Calculated properties

Task: estimate the DFT-r2SCAN result for LaPtZnAl₂ in No. 129.
Answer: mean Bader charge (La) 1.55 e, mean Bader charge (Pt) -3.23 e, mean Bader charge (Zn) -0.92 e and mean Bader charge (Al) 1.30 e

Task: estimate the r2SCAN+U+rVV10 result for CsBaCo₂Br₈ in No. 2.
Answer: mean Bader charge (Cs) 0.87 e, mean Bader charge (Ba) 1.60 e, mean Bader charge (Co) 1.09 e and mean Bader charge (Br) -0.58 e

Q: What does DFT-r2SCAN give for La3Zn9Al2 in Immm?
A: The mean Bader charge (La) is 1.36 e, the mean Bader charge (Zn) is -0.54 e and the mean Bader charge (Al) is 0.41 e.

Q: What does DFT-r2SCAN give for YRu₄B₄ in No. 142?
A: The mean Bader charge (Y) is 1.79 e, the mean Bader charge (Ru) is -0.20 e and the mean Bader charge (B) is -0.25 e.

Task: estimate the DFT-r2SCAN result for La₃FeAu in No. 12.
Answer: mean Bader charge (La) 0.92 e, mean Bader charge (Fe) -1.10 e and mean Bader charge (Au) -1.67 e

Q: What does r2SCAN+rVV10 give for CsAgCu₂Cl₄ in No. 23?
A: The mean Bader charge (Cs) is 0.86 e, the mean Bader charge (Ag) is 0.57 e, the mean Bader charge (Cu) is 0.54 e and the mean Bader charge (Cl) is -0.63 e.

Task: estimate the DFT-r2SCAN result for D019 MoRh₃.
Answer: mean Bader charge (Mo) 1.03 e and mean Bader charge (Rh) -0.34 e

Task: estimate the DFT-r2SCAN result for AlSnS2 in R-3m.
Answer: mean Bader charge (Al) 2.38 e, mean Bader charge (Sn) 0.52 e and mean Bader charge (S) -1.45 e

Task: estimate the DFT-r2SCAN result for Na₂Te₄O₉ in No. 2.
Answer: mean Bader charge (Na) 0.89 e, mean Bader charge (Te) 2.38 e and mean Bader charge (O) -1.25 e

Task: estimate the r2SCAN+U result for Ba4AgCuO6 in Cmcm.
Answer: mean Bader charge (Ag) 0.47 e, mean Bader charge (Ba) 1.51 e, mean Bader charge (Cu) 1.06 e and mean Bader charge (O) -1.26 e

Q: What does DFT-r2SCAN give for BaWO₄ in No. 14?
A: The mean Bader charge (Ba) is 1.67 e, the mean Bader charge (W) is 3.06 e and the mean Bader charge (O) is -1.18 e.

Task: estimate the r2SCAN+rVV10 result for BaMgAs₂ in No. 42.
Answer: mean Bader charge (Ba) 1.33 e, mean Bader charge (Mg) 1.58 e and mean Bader charge (As) -1.45 e

Task: estimate the r2SCAN+U result for Zn₂FeTeO₆ in No. 1.
Answer: mean Bader charge (Zn) 1.37 e, mean Bader charge (Fe) 1.53 e, mean Bader charge (Te) 3.40 e and mean Bader charge (O) -1.28 e

Q: What does DFT-r2SCAN give for La₂Pd₅Cu₂Ag in No. 127?
A: The mean Bader charge (La) is 1.54 e, the mean Bader charge (Pd) is -0.55 e, the mean Bader charge (Cu) is -0.10 e and the mean Bader charge (Ag) is -0.13 e.

Task: estimate the DFT-r2SCAN result for La₃Mg₇Ag₄ in No. 12.
Answer: mean Bader charge (La) 1.24 e, mean Bader charge (Mg) 1.02 e and mean Bader charge (Ag) -2.71 e

Task: estimate the DFT-r2SCAN result for LaTiSi in P4/nmm.
Answer: mean Bader charge (La) 1.11 e, mean Bader charge (Ti) 0.98 e and mean Bader charge (Si) -2.10 e

Q: What does r2SCAN+rVV10 give for Cs₂NpPuSe₄ in No. 10?
A: The mean Bader charge (Cs) is 0.77 e, the mean Bader charge (Np) is 1.81 e, the mean Bader charge (Pu) is 1.73 e and the mean Bader charge (Se) is -1.27 e.

Task: estimate the DFT-r2SCAN result for Zr2PtAu in P21/m.
Answer: mean Bader charge (Zr) 1.78 e, mean Bader charge (Pt) -1.94 e and mean Bader charge (Au) -1.63 e

Q: What does r2SCAN+U give for FrCe₂Br₈ in No. 2?
A: The mean Bader charge (Fr) is 0.90 e, the mean Bader charge (Ce) is 2.07 e and the mean Bader charge (Br) is -0.63 e.

Task: estimate the r2SCAN+rVV10 result for C₁₂H₁₂F₆N₄Si in No. 2.
Answer: mean Bader charge (Si) 3.41 e, mean Bader charge (C) 0.37 e, mean Bader charge (N) -1.36 e, mean Bader charge (H) 0.23 e and mean Bader charge (F) -0.87 e

Task: estimate the r2SCAN+rVV10 result for CsCmS₄ in No. 125.
Answer: mean Bader charge (Cs) 0.81 e, mean Bader charge (Cm) 1.83 e and mean Bader charge (S) -0.66 e

Q: What does r2SCAN+rVV10 give for AuRuTe₄ in No. 10?
A: The mean Bader charge (Au) is -0.28 e, the mean Bader charge (Ru) is -0.04 e and the mean Bader charge (Te) is 0.08 e.

Q: What does DFT-r2SCAN give for Y3Pt2Si3 in Cmcm?
A: The mean Bader charge (Y) is 1.72 e, the mean Bader charge (Pt) is -1.80 e and the mean Bader charge (Si) is -0.51 e.

Task: estimate the DFT-r2SCAN result for FrLiCm₂O₄ in No. 63.
Answer: mean Bader charge (Fr) 0.79 e, mean Bader charge (Li) 0.88 e, mean Bader charge (Cm) 2.01 e and mean Bader charge (O) -1.42 e

Q: What does DFT-r2SCAN give for CaAlSiH in P3m1?
A: The mean Bader charge (Ca) is 1.44 e, the mean Bader charge (Al) is 1.90 e, the mean Bader charge (Si) is -2.48 e and the mean Bader charge (H) is -0.86 e.

Q: What does r2SCAN+rVV10 give for InSn₂Bi in No. 123?
A: The mean Bader charge (In) is 0.11 e, the mean Bader charge (Sn) is -0.01 e and the mean Bader charge (Bi) is -0.10 e.

Q: What does r2SCAN+rVV10 give for CaSnGeCl₆ in No. 102?
A: The mean Bader charge (Ca) is 1.60 e, the mean Bader charge (Sn) is 1.38 e, the mean Bader charge (Ge) is 1.22 e and the mean Bader charge (Cl) is -0.70 e.

Task: estimate the r2SCAN+rVV10 result for Cd(NH₃)₂Br₂ in No. 12.
Answer: mean Bader charge (Cd) 1.16 e, mean Bader charge (N) -1.16 e, mean Bader charge (H) 0.42 e and mean Bader charge (Br) -0.68 e

Q: What does r2SCAN+rVV10 give for LiInSnSe4 in I-4?
A: The mean Bader charge (Li) is 0.88 e, the mean Bader charge (In) is 1.13 e, the mean Bader charge (Sn) is 1.28 e and the mean Bader charge (Se) is -0.82 e.

Q: What does r2SCAN+rVV10 give for Ba₅Te₄Se in No. 71?
A: The mean Bader charge (Ba) is 1.42 e, the mean Bader charge (Te) is -1.41 e and the mean Bader charge (Se) is -1.46 e.

Task: estimate the r2SCAN+rVV10 result for Na₂UHf₂Te₆ in No. 12.
Answer: mean Bader charge (Na) 0.85 e, mean Bader charge (U) 1.65 e, mean Bader charge (Hf) 1.78 e and mean Bader charge (Te) -1.15 e

Q: What does DFT-r2SCAN give for ZrCu3Ge2 in C2/m?
A: The mean Bader charge (Zr) is 1.57 e, the mean Bader charge (Cu) is -0.07 e and the mean Bader charge (Ge) is -0.68 e.